Simulation summary

Ti3Al (I4/mmm), (100) surface, 7.9 Å film | DFT-LDA (remark: doubtful: it includes the strain energy of another functional's geometry) | surface energy 2.09 J/m2
Cu2FeSnS4 (I-42m), (100) surface, 10.8 Å film | MACE-MPA-0 (machine-learned potential) (remark: not the ground state) | surface energy 0.60 J/m2
monoclinic ZnSb2 (P21/c), (100) slab, 9.8 Å slab | PET-OMat-S (machine-learned potential) | surface energy 0.19 J/m2
NiCu4 (I4/m), (110) surface, 7.9 Å film | r2SCAN meta-GGA | surface energy 2.01 J/m2
Mo5Al3 (I4/mcm), (001) surface, 11.1 Å film | DFT (PBEsol) | surface energy 2.54 J/m2
orthorhombic Rb2AgTaS4 (Fddd), (010) slab, 16.9 Å slab | HSEsol (remark: doubtful: it includes the strain energy of another functional's geometry) | surface energy 0.20 J/m2
tetragonal Cs2AuH5 (I4mm), (100) slab, 15.5 Å slab | WC (remark: doubtful: it includes the strain energy of another functional's geometry) | surface energy 0.14 J/m2
orthorhombic Ag2In3Bi (Fmm2), (110) slab, 4.9 Å slab | r2SCAN meta-GGA | surface energy 0.45 J/m2
tetragonal LaCuZnGa2 (I-4m2), (100) slab, 6.4 Å slab | HSE06 hybrid DFT (remark: doubtful: it includes the strain energy of another functional's geometry) | surface energy 1.32 J/m2
orthorhombic CoAsS (Pca21), (010) slab, 16.5 Å slab | DFT (PBEsol) | surface energy 1.51 J/m2
tetragonal Tl4InBr5 (I4/m), (100) slab, 10.3 Å slab | r2SCAN meta-GGA | surface energy 0.12 J/m2
tetragonal Hg2SiS4 (I-42m), (100) slab, 8.7 Å slab | HSE06 hybrid DFT | surface energy 0.14 J/m2
rhombohedral MgCd3ZnTe5 (R3m), (11-20) slab, 4.5 Å slab | r2SCAN meta-GGA | surface energy 0.24 J/m2
rhombohedral MnPdS2 (R-3m), (11-20) slab, 4.7 Å slab | DFT (PBEsol) | surface energy 0.77 J/m2
MgBiO3 (R-3), (11-20) surface, 11.1 Å film | r2SCAN meta-GGA | surface energy 0.88 J/m2
rhombohedral Ba2AuCu (R3m), (11-20) slab, 9.1 Å slab | HSE06 hybrid DFT (remark: doubtful: it includes the strain energy of another functional's geometry) | surface energy 0.47 J/m2
Mg4Rh3Cu (I4/mmm), (100) surface, 10.9 Å film | HISS (remark: doubtful: it includes the strain energy of another functional's geometry) | surface energy 1.53 J/m2
tetragonal Cs2AgAuCl6 (I4/mmm), (100) slab, 14.4 Å slab | DFT (PBEsol) | surface energy 0.15 J/m2
La2NiGa10 (I4/mmm), (101) surface, 8.5 Å film | PET-OMat-S (machine-learned potential) | surface energy 0.77 J/m2
antifluorite Mg2Ge (Fm-3m), (111) surface, 7.4 Å film | DFT (PBEsol) | surface energy 0.65 J/m2
SrZrO3 (C2/c), (010) surface, 10.0 Å film | optB86b-vdW (remark: doubtful: it includes the strain energy of another functional's geometry) | surface energy 1.32 J/m2
YGe3 (Cmcm), (100) surface, 10.0 Å film | HSE06 hybrid DFT (remark: doubtful: it includes the strain energy of another functional's geometry) | surface energy 1.27 J/m2
CuAl2-type Ta2Ni (I4/mcm), (100) slab, 12.3 Å slab | mBEEF (remark: doubtful: it includes the strain energy of another functional's geometry) | surface energy 2.81 J/m2
tetragonal PrPd2Si2 (I4/mmm), (100) slab, 4.1 Å slab | DFT (PBEsol) (remark: not the ground state) | surface energy 1.56 J/m2